Calculated properties

Within r2SCAN with HSE06 band edges, LaZn4 on InAlAs2(001) (remark: this method failed its lab check) is found to have a Schottky barrier height for electrons of 0.27 eV and a Schottky barrier height for holes of 1.09 eV.

Be(0001) on a CaF2(110) substrate was studied in r2SCAN+rVV10 with HSE06 band edges, where its Schottky barrier height for electrons equals 4.33 eV.

Ta(110) on Hf-ended SrHfO3(010) (orthorhombic perovskite structure) was studied in r2SCAN+rVV10 with HSE06 band edges, where its Schottky barrier height for electrons equals 1.89 eV.

a film of LiGa(100) on Ca3SnO(100) was studied in r2SCAN+rVV10 with HSE06 band edges (remark: this method failed a lab check: a barrier's change between two metals on one substrate), where its Schottky barrier height for electrons equals 0.70 eV and its Schottky barrier height for holes equals -0.46 eV.

Within r2SCAN with HSE06 band edges, VNi3 on top of AlN(000-1) (remark: this method failed its lab check) is found to have a Schottky barrier height for electrons of 2.46 eV and a Schottky barrier height for holes of 3.14 eV.

Within r2SCAN+rVV10 with HSE06 band edges, Ni(001) on a Nb2O5(100) substrate is found to have a Schottky barrier height for electrons of 0.45 eV.

a film of W2B(101) on Si2N2O(100) was studied in r2SCAN+rVV10 with HSE06 band edges (remark: this method failed a lab check: a barrier's change between two metals on one substrate), where its Schottky barrier height for electrons equals 3.95 eV and its Schottky barrier height for holes equals 2.71 eV.

Within r2SCAN+rVV10 with HSE06 band edges, a film of TaN(10-10) [P-62m] on Sc2Si2O7(110) (remark: this method failed a lab check: a barrier's change between two metals on one substrate) is found to have a Schottky barrier height for electrons of 1.58 eV and a Schottky barrier height for holes of 4.81 eV.

a film of hexagonal La(0001) on CaTe(100) was studied in r2SCAN+rVV10 with HSE06 band edges (remark: this method failed a lab check: a barrier's change between two metals on one substrate), where its Schottky barrier height for electrons equals 0.13 eV and its Schottky barrier height for holes equals 1.90 eV.

Pm-3m Ni3Ge(111) on R-3m Sr3V2O8(0001) was studied in r2SCAN+rVV10 with HSE06 band edges (remark: this method failed a lab check: a barrier's change between two metals on one substrate), where its Schottky barrier height for electrons equals 2.31 eV and its Schottky barrier height for holes equals 2.92 eV.

Within r2SCAN with HSE06 band edges, Ca on top of InAlP2(110) (remark: this method failed a lab check: a barrier's change between two contacts on one III–V crystal; this method failed a lab check: a barrier's change between two nitrides or other such compounds on Si or Ge) is found to have a Schottky barrier height for electrons of 0.37 eV and a Schottky barrier height for holes of 1.86 eV.

Within r2SCAN with HSE06 band edges, Ru2Si on top of CdZnTe2(001) (remark: this method failed a lab check: a barrier's change between two contacts on one III–V crystal; this method failed a lab check: a barrier's change between two nitrides or other such compounds on Si or Ge) is found to have a Schottky barrier height for electrons of 0.73 eV and a Schottky barrier height for holes of 0.75 eV.

Within r2SCAN with hybrid band edges, the a-NbO1.82N0.45–ML MoSe2 interface (remark: a learned potential made the glass; this method failed its lab check) is found to have an electron injection barrier of -0.264 eV and a hole injection barrier of 2.208 eV.

Within r2SCAN with HSE06 band edges, Ga on top of Ge(001) is found to have a Schottky barrier height for electrons of 0.71 eV and a Schottky barrier height for holes of -0.05 eV.

P63/mcm Sc5Si3(10-10) on I-42d CuGaS2(101) was studied in r2SCAN+rVV10 with HSE06 band edges (remark: this method failed a lab check: a barrier's change between two metals on one substrate), where its Schottky barrier height for electrons equals 1.06 eV and its Schottky barrier height for holes equals 1.12 eV.

Within r2SCAN+rVV10 with HSE06 band edges, a film of PtSn2(111) on SnO(001) (remark: this method failed a lab check: a barrier's change between two metals on one substrate) is found to have a Schottky barrier height for electrons of -0.09 eV and a Schottky barrier height for holes of 0.33 eV.